thermal ALD of Ni on Ni(111) from NiCl2, then Zn(C2H5)2, doses: 10 Pa for 2 s then 100 Pa for 10 s, with 5 s purges by a mean-field microkinetic model on r2SCAN+rVV10//rev-vdW-DF2 (worse than guessing on published processes) (remark: this model missed its lab check; growth may be false or begin too cold, as the functionals may put it too far downhill; unlimited, CVD-like growth from an endless supply of gas, off the film's composition, with solid C favoured; the co-reactant alone keeps depositing its own metal; the outcome rests on a by-product's vapour pressure, which is very unsure) → net areal density of Ni atoms added per cycle at 300 °C 36 atoms/nm², net areal density of Ni atoms added per cycle at 400 °C 36 atoms/nm²
thermal ALD of NiSi on Ni/Si-terminated NiSi(111) from NiCp2, then SiH2I2, doses: 10 Pa for 2 s then 100 Pa for 10 s, with 5 s purges by a mean-field microkinetic model on optB88-vdW//rev-vdW-DF2 (worse than guessing on published processes) (remark: this model missed its lab check; the model has no sink for the precursor's carbon, so any that stays limits growth; some by-products' volatility is assumed; no growth of NiSi; that may be false, as this functional puts deposition too far uphill) → net areal density of Ni atoms added per cycle at 100 °C 0.00 atoms/nm², net areal density of Si atoms added per cycle at 100 °C 0.00 atoms/nm²